{"compound": "bare Ru(0001) versus amorphous TiO2 with 4.1 OH per nm²", "system": "initial uptake of bis(ethylcyclopentadienyl)ruthenium after the inhibitor acetic acid (100 Pa; a layer with a one-molecule gap in each cell wherever it stays), precursor at 10 Pa", "method": "transition-state theory on optB88-vdW//r2SCAN+rVV10 (no better than guessing on published processes)", "remark": "r2SCAN+rVV10 missed its lab check on sticking probabilities; first steps on ideal surfaces, not a film's selectivity; one patch of a glass that a learned potential made; the limits are for a further step that takes 1 s or no time; this approach missed its lab check on selectivity; uptake on Ru(0001) is rough; uptake on TiO2 is rough", "lower limit of log10 of the uptake rate on Ru(0001) over that on TiO2 (150 °C)": -9.2, "upper limit of log10 of the uptake rate on Ru(0001) over that on TiO2 (150 °C)": 5.9}